DFT results

LAK on r2SCAN geometries gives an O atom (bonded to 3 Ga at 1.83 to 2.12 Å) in indium gallium oxide (amorphous, 1 In per 5 Ga) (quenched, defect-free, sample ID 3) (remark: such values missed their lab check; a learned potential made the glass) a ¹⁷O quadrupolar coupling constant C_Q of 4.45 MHz.

DFT (r2SCAN) gives an O atom (bonded to 1 In and 2 Ga; 3.44 Å from the defect) at an O vacancy (charge 0; the missing O was bonded to 2 In and 1 Ga; nearest metals In at 1.6 Å, Ga at 1.8 Å, In at 2.7 Å, Ga at 3.0 Å and Ga at 3.3 Å) in indium gallium oxide (amorphous, 1 In per 2 Ga) (remark: such values missed their lab check; a learned potential made the glass) a ¹⁷O quadrupolar coupling constant C_Q of 5.53 MHz and an asymmetry ηQ of the quadrupole coupling tensor of 0.77.